DFT results

| Crystal | Case | Method | Ground-state spin multiplicity |
|---|---|---|---|
| gaseous MoOF3 | - | ωB97M-V//ωB97X-D3(BJ) | 2 |
| gaseous Cr(tfac)3 | tfac: trifluoroacetylacetonato | ωB97M-V//PBE0-D3(BJ) | 4 |